Calculated properties

r2SCAN+U predicts that BaNi₂SiO₆ in P-1 has a density of 4.83 g/cm³ and an energy above competing phases of 76 meV/atom.